According to DD-PBE0 + transition-state theory with r²SCAN prefactors, interstitial hydrogen in amorphous indium gallium zinc oxide (In:Ga:Zn = 4:1:1) (174-atom sample no. 7) (remark: a learned potential made the glass; the activation energy is too high, to judge by measurements; corrected for the glass's own relaxation) has an Arrhenius E_a of defect diffusivity D, charge +1, 100–400 °C of 1.06 eV and a log10 of the diffusion prefactor in cm²/s (charge +1, 100 to 400 °C) of -1.3. According to r²SCAN + transition-state theory, an O vacancy in amorphous In-Zn oxide (In:Zn = 1:3) (153-atom sample no. 5) (remark: a learned potential made the glass; not checked against measurements) has an Arrhenius E_a of defect diffusivity D, charge +2, 100–400 °C of 1.07 eV and a log10 of the diffusion prefactor in cm²/s (charge +2, 100 to 400 °C) of -0.7. According to HSE06 + transition-state theory with r²SCAN prefactors, hydrogen interstitial in melt-quenched amorphous InGaZnO4 (270 K/ps) (168-atom sample no. 8) (remark: a learned potential made the glass; the activation energy is too high, to judge by measurements) has an Arrhenius E_a of defect diffusivity D, charge +1, 100–400 °C of 1.08 eV and a log10 of the diffusion prefactor in cm²/s (charge +1, 100 to 400 °C) of -1.8. According to r²SCAN + transition-state theory, oxygen vacancy in amorphous indium–gallium–zinc oxide (In:Ga:Zn atomic ratio 1:1:2) (162-atom sample no. 3) (remark: a learned potential made the glass; not checked against measurements) has an Arrhenius E_a of defect diffusivity D, charge +2, 100–400 °C of 1.31 eV and a log10 of the diffusion prefactor in cm²/s (charge +2, 100 to 400 °C) of -0.8.